Simulation summary

Crystal	Space group	Case	Theory	Remark	Result
Pd2NiIn	P4/mmm	-	r²SCAN+rVV10	-	calculated band-gap energy 0.00 eV
rhombohedral AlCu3Ni3Ag	No. 160	-	rev-vdW-DF2	doubtful: it includes the strain energy of another functional's geometry	enthalpy of formation -0.06 eV atom⁻¹
orthorhombic Al6CuIr2Pt3	No. 65	-	PET-OMat-S (machine-learned potential)	without LO-TO splitting	highest optical phonon frequency at Γ 367 cm^-1
TlSe-type GaInSe2	-	initialized in the P4/ncc phase	SCAN	doubtful: it includes the strain energy of another functional's geometry	energy difference ΔE with respect to the I4/mcm phase -45.84 meV per atom